Simulation summary

[transition-state theory on r²SCAN+rVV10] α-cristobalite SiO2(101) with 4.9 single Si-OH groups per nm², reaction O-Zr(MeCp)2(OMe)* + O3 → O-Zr(MeCp)(OMe)(MeCpO3)* (oxidant's insertion; following O-H* + Zr(MeCp)2Me(OMe) → O-Zr(MeCp)2(OMe)* + CH4; the grafted Zr is bonded to one O of the surface), A = 1.63 nm² per surface cell (remark: not checked against measurements; one determinant describes ozone poorly): log10 of the rate of crossing the barrier in s⁻¹ (from the gas at 1 Torr, per free site, 400 °C) = 4.8, log10 of the rate constant of crossing the barrier in s⁻¹ (from the adsorbed state, 100 °C) = 11.5, log10 of the rate constant of crossing the barrier in s⁻¹ (from the adsorbed state, 200 °C) = 11.8, log10 of the rate constant of crossing the barrier in s⁻¹ (from the adsorbed state, 300 °C) = 11.9, log10 of the rate constant of crossing the barrier in s⁻¹ (from the adsorbed state, 400 °C) = 12.0
[transition-state theory on rev-vdW-DF2//r²SCAN+rVV10] bare germanium (001) wafer surface, 2×1 reconstructed, reaction GeH3CH3(g) → GeH2CH3* + H* (dissociative adsorption) at neighbouring atoms of two dimers in one row (bare Ge and bare Ge), A = 2.56 nm² per surface cell (remark: r2SCAN+rVV10 missed its lab check on barriers): log10 of the rate of crossing the barrier in s⁻¹ (from the gas at 1 Torr, per free site, 300 °C) = -0.2, log10 of the rate of crossing the barrier in s⁻¹ (from the gas at 1 Torr, per free site, 400 °C) = 0.1, log10 of the rate of crossing the barrier in s⁻¹ (from the gas at 1 Torr, per free site, 500 °C) = 0.4, log10 of the rate constant of crossing the barrier in s⁻¹ (from the adsorbed state, 300 °C) = 7.1, log10 of the rate constant of crossing the barrier in s⁻¹ (from the adsorbed state, 400 °C) = 7.9, log10 of the rate constant of crossing the barrier in s⁻¹ (from the adsorbed state, 500 °C) = 8.5
[transition-state theory on r²SCAN+rVV10] (0001) surface of β-Si3N4 terminated by F (6.0 nm⁻²) and NH (6.0 nm⁻²), etch step (*N)SiF3 + COF2(g) → *N(COF) + SiF4(g) (COF2 breaking the last Si-N back bond; once the site has reacted with 2 HF), simulation cell of 1.50 nm² (remark: this method missed its lab check on barriers): log10 of the rate of crossing the barrier in s⁻¹ (from the gas at 1 Torr, per free site, 25 °C) = -36.0, log10 of the rate of crossing the barrier in s⁻¹ (from the gas at 1 Torr, per free site, 250 °C) = -20.5, log10 of the rate of crossing the barrier in s⁻¹ (from the gas at 1 Torr, per free site, 600 °C) = -12.0, log10 of the rate constant of crossing the barrier in s⁻¹ (from the adsorbed state, 25 °C) = -31.6, log10 of the rate constant of crossing the barrier in s⁻¹ (from the adsorbed state, 250 °C) = -13.5, log10 of the rate constant of crossing the barrier in s⁻¹ (from the adsorbed state, 600 °C) = -3.8